CaGe3S4 in Pm, (010)-plane biaxial strain: -1.2% by r2SCANh => calculated min. direct gap 1.037 eV
SrPtSn2Si in I4mm, keeping the BaPtSn2Si lattice by HISS => calculated energy band gap 0.0 eV
KY2NbO6 in C2/m by r2SCAN+D3(BJ) => calculated min. direct gap 4.254 eV
Fr4Na4Te3Se in I4mm, under uniaxial strain of +1% in the [110] direction by DFT (r2SCAN) (remark: without LO-TO splitting) => highest-frequency Γ mode without LO–TO splitting 184 cm-1
HfPd2 in Fddd by DFT (PBEsol) => mean atomic volume 16 Å³/atom
Ga3AlN4 in R3m, under uniaxial strain of +0.8% in the [11-20] direction by hybrid DFT (HSE06) => softest optical mode frequency at q = 0 (negative if unstable) 107.9 cm-1
AgGa2BiTe2 in I-4m2 by DFT (PBEsol) (remark: without LO-TO splitting) => highest-frequency Γ mode without LO–TO splitting 206 cm-1
CaPdO3 in P6322 by SevenNet-l3i5 (machine-learned potential) => mean atomic volume 14 Å³/atom
barium oxide (BaO) in F-43m by DFT (r2SCAN) => cell length a 5.923 Å, ρ_calc 4.902 g cm⁻³, mean distance to the closest neighbouring atom 2.565 Å; vs lab value: BaO (halite, Fm-3m): density 6.09 g/cm³ (calculated from molar volume)
HfZr3O8 in P2/m by optB86b-vdW (remark: doubtful: it includes the strain energy of another functional's geometry) => E_f -3.7 eV per atom
Mn2CoSn in F-43m, (111)-plane biaxial strain: +1% by WC => density of states within about 0.2 eV of the Fermi energy 1.306 states/eV per atom, average Fermi velocity 2.125 10⁵ m/s
ZrNi6Al in P4/mmm, under 8 GPa pressure by AM05 => mean atomic volume 11 Å³/atom
scandium(III) telluride (Sc2Te3) in C2/c by DFT (PBEsol) => density of states within about 0.2 eV of the Fermi energy 0.079 states/eV per atom
TiPd2 in I4/mmm, under uniaxial strain of +2% in the [100] direction by EAM (force field) => softest optical mode frequency at q = 0 (negative if unstable) 154.4 cm-1
Zn2HfO4 in Pbam by hybrid DFT (HSE06) => calculated energy band gap 4.4 eV
NbPdAl in P63/mmc, keeping the NbPdGa lattice by DFT (r2SCAN) => ρ(300 K) 49 micro-ohm cm